Computed values

Q: What does r2SCAN+U+rVV10 give for CrLi3Na3Br8 (space group C2/m, monoclinic)?
A: The electrons per atom (filled shells, Cr 3d) is 4.6, the band centre from the valence band top (filled shells, Cr 3d) is -2.11 eV, the electrons per atom (filled shells, Br 4p) is 5.7 and the band centre from the valence band top (filled shells, Br 4p) is -3.23 eV.

Task: estimate the r2SCAN+rVV10 result for IrAgTl2Cl6 (space group Fm-3m, cubic).
Answer: electrons per atom (filled shells, Tl 6s) 2.0, band centre from the valence band top (filled shells, Tl 6s) -3.91 eV, electrons per atom (filled shells, Tl 6p) 0.7, electrons per atom (filled shells, Ag 4d) 9.8, band centre from the valence band top (filled shells, Ag 4d) -2.88 eV and electrons per atom (filled shells, Ir 5d) 7.4

Q: What does r²SCAN give for NiRhPtSn (space group F-43m)?
A: The electrons per atom (filled shells, Sn 5s) is 1.3, the band centre from the Fermi level (filled shells, Sn 5s) is -9.00 eV, the electrons per atom (filled shells, Sn 5p) is 2.7 and the band centre from the Fermi level (filled shells, Sn 5p) is -4.79 eV.

Q: What does r²SCAN give for ZnAu4Pd4 (space group I4/mmm, tetragonal)?
A: The electrons per atom (filled shells, Pd 4d) is 9.4, the band centre from the Fermi level (filled shells, Pd 4d) is -2.18 eV, the electrons per atom (filled shells, Au 5d) is 9.7, the band centre from the Fermi level (filled shells, Au 5d) is -4.27 eV, the electrons per atom (filled shells, Zn 3d) is 10 and the band centre from the Fermi level (filled shells, Zn 3d) is -7.35 eV.

Task: estimate the r²SCAN result for SnP4O11 (space group Cmce, orthorhombic).
Answer: electrons per atom (filled shells, O 2p) 4.8 and band centre from the valence band top (filled shells, O 2p) -4.11 eV

Task: estimate the r²SCAN result for HfNb5 (space group Cmmm).
Answer: electrons per atom (filled shells, Hf 5d) 3.0, band centre from the Fermi level (filled shells, Hf 5d) -1.63 eV, electrons per atom (filled shells, Nb 4d) 4.3 and band centre from the Fermi level (filled shells, Nb 4d) -1.60 eV

Q: What does r2SCAN+U give for Fe2EuBaO5 (space group P4/mmm, tetragonal)?
A: The electrons per atom (filled shells, Ba 5p) is 5.9, the band centre from the Fermi level (filled shells, Ba 5p) is -12.99 eV, the electrons per atom (filled shells, Eu 5d) is 1.1, the band centre from the Fermi level (filled shells, Eu 5d) is -4.62 eV, the electrons per atom (filled shells, Eu 4f) is 6.5 and the band centre from the Fermi level (filled shells, Eu 4f) is -0.92 eV.

Task: estimate the r²SCAN result for Ir3Ru5 (space group Pmm2, orthorhombic).
Answer: electrons per atom (filled shells, Ru 4d) 7.1, band centre from the Fermi level (filled shells, Ru 4d) -3.40 eV, electrons per atom (filled shells, Ir 5d) 7.8 and band centre from the Fermi level (filled shells, Ir 5d) -4.12 eV

Task: estimate the r²SCAN result for CsBO2 (space group R-3c, rhombohedral).
Answer: electrons per atom (filled shells, Cs 5p) 5.9, band centre from the valence band top (filled shells, Cs 5p) -6.77 eV, electrons per atom (filled shells, B 2p) 1.1, band centre from the valence band top (filled shells, B 2p) -4.72 eV, electrons per atom (filled shells, O 2p) 5.0 and band centre from the valence band top (filled shells, O 2p) -2.68 eV

Q: What does r²SCAN give for PdRu4Ti5 (space group P4/mmm, tetragonal)?
A: The electrons per atom (filled shells, Ti 3d) is 2.8, the band centre from the Fermi level (filled shells, Ti 3d) is -2.78 eV, the electrons per atom (filled shells, Ru 4d) is 7.4, the band centre from the Fermi level (filled shells, Ru 4d) is -3.19 eV, the electrons per atom (filled shells, Pd 4d) is 9.2 and the band centre from the Fermi level (filled shells, Pd 4d) is -4.25 eV.

Task: estimate the r²SCAN result for CuBiOS (space group P4/nmm, tetragonal).
Answer: electrons per atom (filled shells, O 2p) 4.9, band centre from the valence band top (filled shells, O 2p) -4.78 eV, electrons per atom (filled shells, S 3p) 5.0 and band centre from the valence band top (filled shells, S 3p) -3.73 eV

Q: What does r2SCAN+rVV10 give for SnTl2Br6 (space group I4/m, tetragonal)?
A: The electrons per atom (filled shells, Br 4p) is 5.3 and the band centre from the valence band top (filled shells, Br 4p) is -1.50 eV.

Q: What does r²SCAN give for Ni9GaSi2 (space group P4/mmm)?
A: The electrons per atom (filled shells, Ni 3d) is 8.8, the band centre from the Fermi level (filled shells, Ni 3d) is -2.12 eV, the electrons per atom (filled shells, Ga 4s) is 1.3, the band centre from the Fermi level (filled shells, Ga 4s) is -7.36 eV, the electrons per atom (filled shells, Ga 4p) is 2.5 and the band centre from the Fermi level (filled shells, Ga 4p) is -4.39 eV.

Task: estimate the r2SCAN+rVV10 result for C16H13NO4S (space group P-1, triclinic).
Answer: electrons per atom (filled shells, N 2p) 3.7, band centre from the valence band top (filled shells, N 2p) -5.56 eV, electrons per atom (filled shells, S 3p) 1.5 and band centre from the valence band top (filled shells, S 3p) -7.77 eV

Task: estimate the r2SCAN+U result for Mo2CuBa2F14 (space group C2/c, monoclinic).
Answer: electrons per atom (filled shells, F 2p) 5.6 and band centre from the valence band top (filled shells, F 2p) -4.05 eV

Task: estimate the r2SCAN+rVV10 result for C30H18N6O4S12 (space group P-1, triclinic).
Answer: electrons per atom (filled shells, N 2p) 3.1, band centre from the valence band top (filled shells, N 2p) -6.19 eV, electrons per atom (filled shells, S 3p) 3.8 and band centre from the valence band top (filled shells, S 3p) -4.71 eV

Q: What does r²SCAN give for RuCrNbTa (space group F-43m, cubic)?
A: The electrons per atom (filled shells, Ru 4d) is 7.2 and the band centre from the Fermi level (filled shells, Ru 4d) is -3.60 eV.

Q: What does r²SCAN give for GaIn14Zn (space group Cmmm, orthorhombic)?
A: The electrons per atom (filled shells, Ga 4s) is 1.4, the band centre from the Fermi level (filled shells, Ga 4s) is -4.92 eV, the electrons per atom (filled shells, Ga 4p) is 1.7 and the band centre from the Fermi level (filled shells, Ga 4p) is -3.57 eV.

Task: estimate the r²SCAN result for LiSbF4 (space group P213).
Answer: electrons per atom (filled shells, Sb 5s) 1.6, band centre from the valence band top (filled shells, Sb 5s) -4.81 eV, electrons per atom (filled shells, Sb 5p) 1.2, band centre from the valence band top (filled shells, Sb 5p) -3.57 eV, electrons per atom (filled shells, F 2p) 5.7 and band centre from the valence band top (filled shells, F 2p) -3.02 eV

Task: estimate the r²SCAN result for AlMgRbF6 (space group Imma, orthorhombic).
Answer: electrons per atom (filled shells, Rb 4p) 6.0, band centre from the valence band top (filled shells, Rb 4p) -7.18 eV, electrons per atom (filled shells, Al 3p) 0.5, band centre from the valence band top (filled shells, Al 3p) -3.51 eV, electrons per atom (filled shells, F 2p) 5.8 and band centre from the valence band top (filled shells, F 2p) -1.78 eV

Task: estimate the r²SCAN result for PdFe3P4 (space group Pm, monoclinic).
Answer: electrons per atom (filled shells, Fe 3d) 7.1, band centre from the Fermi level (filled shells, Fe 3d) -2.27 eV, electrons per atom (filled shells, Pd 4d) 9.0, band centre from the Fermi level (filled shells, Pd 4d) -4.80 eV, electrons per atom (filled shells, P 3p) 3.5 and band centre from the Fermi level (filled shells, P 3p) -5.20 eV

Task: estimate the r²SCAN result for RbP4N7 (space group Pnma, orthorhombic).
Answer: electrons per atom (filled shells, Rb 4p) 6.0, band centre from the valence band top (filled shells, Rb 4p) -9.29 eV, electrons per atom (filled shells, P 3p) 1.5, band centre from the valence band top (filled shells, P 3p) -7.30 eV, electrons per atom (filled shells, N 2p) 4.3 and band centre from the valence band top (filled shells, N 2p) -3.88 eV

Task: estimate the r2SCAN+rVV10 result for C16H16Br2O4S2 (space group C2/c, monoclinic).
Answer: electrons per atom (filled shells, S 3p) 3.7, band centre from the valence band top (filled shells, S 3p) -3.48 eV, electrons per atom (filled shells, Br 4p) 5.0 and band centre from the valence band top (filled shells, Br 4p) -2.73 eV

Q: What does r²SCAN give for Pt7MgGe2 (space group I4/mmm, tetragonal)?
A: The electrons per atom (filled shells, Pt 5d) is 9.1, the band centre from the Fermi level (filled shells, Pt 5d) is -3.38 eV, the electrons per atom (filled shells, Ge 4s) is 1.4, the band centre from the Fermi level (filled shells, Ge 4s) is -10.21 eV, the electrons per atom (filled shells, Ge 4p) is 2.8 and the band centre from the Fermi level (filled shells, Ge 4p) is -5.16 eV.